Calculated properties

DFT-PBE predicts that the (101) surface plane of Ti2Ir (I4/mmm) has a surface formation energy of 2.33 J/m².
DFT-PBE predicts that Cu–0.11% Zr with a grain size of 120 nm and Σ5(100) twist grain boundaries has a host diffusion activation energy Q_GB in the covered boundary of 1.01 eV and an energy of the segregated relative to the unsegregated state of -0.976 eV.
DFT-PBEsol gives the Pt–GaP(110) junction with 2 ML of AlP inserted at the interface a common logarithm of the midgap density of states (DOS) of 13.67 per eV and cm² and a W_sep of 2.06 J/m².
DFT (r2SCAN) gives Mg2NiRh2Sn4 (P-3m1) a mass density of 7.17 g/cc, an E_coh per atom of 3.88 eV/atom and a DOS at the Fermi level of 0.442 per eV per atom.
r2SCAN+rVV10 gives Rb3LuBr6 (P2_1/c) a formation energy from the elements of -2.05 eV/atom.
DFT (r2SCAN) predicts that HfOsPt2 (P-3m1) has a mass density of 19.99 g/cc, an energy relative to competing phases of 115 meV per atom, an E_coh per atom of 7.24 eV/atom and a DOS at the Fermi level of 0.57 per eV per atom.
DFT (r2SCAN) predicts that NaTlHgF6 (I4mm) has a V/N of 13.6 A^3/atom.
r2SCAN, with faces that a learned potential relaxed and DFT didn't gives rutile FeF2 (P42/mnm) a 5 nm particle formation energy from slabs optimized with a machine learning potential rather than DFT of -2.300 eV/atom.
VASP (PBEsol) gives Si with 3×10¹³ cm⁻³ Ga at +0.6% strain a dopant ionisation energy of 39.0 meV and an RMS radius of 2.70 nm.
DFT-PBEsol gives BaAg (Pnma) a formation energy from the elements of -0.24 eV/atom.
DFT-PBE gives the (110) surface plane of YRe2 (Fd-3m) a surface formation energy of 2.21 J/m².
DFT-PBEsol predicts that the Si-polar 3C-SiC(111) surface with 2/3 ML of F and 1/3 ML of Cl at a strain of +2% (remark: counted from the hydrogen-terminated face) has an additional surface stress of -0.350 N/m.